Computed values

compound & space group & system & method & remark & result \\
\hline
CsTaAs$_{2}$ & I-42d & - & rSCAN & doubtful: the gap is so narrow that the bands may be inverted & hole effective mass (harmonic mean over directions) 0.177 m0 \\
K$_{2}$CoF$_{2}$Br$_{2}$ & C2/m & (001)-plane biaxial strain: +2%, cell clamped out of plane & r2SCAN & doubtful: two programs disagree under PBEsol & calculated VBM–CBM gap 1.7 eV \\
corundum V$_{2}$O$_{3}$ & R-3c & ε$_{biax}$ = +1% in the (11-20) plane & optB88-vdW & - & net magnetization 0.4 Bohr magnetons per atom \\
CaMg$_{2}$H$_{6}$ & P4/mmm & at the lattice parameters of SrMg$_{2}$H$_{6}$ & vdW-DF-C09 & without LO-TO splitting & maximum zone-center phonon frequency (no LO-TO splitting) 1506 cm-1 \\
Mg3NSb & Pm-3m & - & SevenNet-0 (machine-learned potential) & - & cell volume per atom 17 A^3/atom \\
SrCd$_{2}$Al$_{3}$ & P6/mmm & - & r2SCAN & - & DOS near E$_{F}$ (about ±0.2 eV) 0.404 states/eV per atom; Drude plasma energy ħω_p averaged over directions 6.348 eV; bare in-plane plasma frequency ω$_{p}$,ab 6.233 eV; ħω_p,c 6.571 eV; ρ$_{0λ}$ averaged over transport directions 11.77 10⁻¹⁶ Ω m²; product of resistivity and electron mean free path in the ab plane 11.84 10⁻¹⁶ Ω m² \\
TaO & P4/nmm & - & MS2 & - & DOS near E$_{F}$ (about ±0.2 eV) 0.631 states/eV per atom; mean Fermi velocity ⟨v$_{F}$⟩ 3.865 10⁵ m/s \\
Pb3Zn2S4Te & R3m & - & PBEsol & without LO-TO splitting & maximum zone-center phonon frequency (no LO-TO splitting) 309 cm-1 \\
PdNiAuIn & Pmmm & ε$_{biax}$ = -3% in the (001) plane & HSE03 & - & calculated VBM–CBM gap 0.0 eV \\
Sc$_{6}$O & P-31m & P = 0.5 GPa & WC & - & DOS near E$_{F}$ (about ±0.2 eV) 1.535 states/eV per atom \\
MoWGe$_{2}$Si$_{2}$ & Cmmm & - & LAK & - & DOS near E$_{F}$ (about ±0.2 eV) 0.079 states/eV per atom \\
CoNiGeSi$_{3}$ & R3m & +1.6% axial strain in the [0001] direction & SevenNet-l3i5 (machine-learned potential) & - & cell volume per atom 14 A^3/atom \\